{"compound": "Sn2Ge3", "space_group": "C2/m", "system": "neutral Ge vacancy (site 3 of 3), 30-atom cell", "method": "HSE06", "density of states within about 0.4 eV of the Fermi level [states/eV per atom]": 0.203}